alpha-Pb3V2O8, Pb-site Al (8-fold site), site fraction 1/6
functional: PBEsol
average distance from the dopant site to its 8 nearest neighbors: 2.471 Å
atomic volume change ΔΩ/Ω0: 0.546 %

ZnSnSe2 in Pm, No. 6, Sn-site Al, site fraction 1/8
functional: PBEsol
average distance from the dopant site to its 8 nearest neighbors: 3.134 Å
atomic volume change ΔΩ/Ω0: -0.263 %